Crystal  Symmetry  Case  Theory  Formation enthalpy [eV]
Nb5GaSb2  C2/c  neutral Sb vacancy, 32-atom cell, from the pure elements  PET-MAD-S 1.6 (machine-learned potential)  3.16
ordered In0.6Ga0.4Te  C2/m, No. 12  neutral Te_In center (site 2 of 2), 30-atom cell, from the pure elements  PBEsol  0.83